According to vdW-DF2, ZrCp(NMe2)3 adsorbed on bare Mo(110) (coverage 0.89 per nm², intact) has a shortest adsorbate–surface N–Mo distance of 2.36 Å.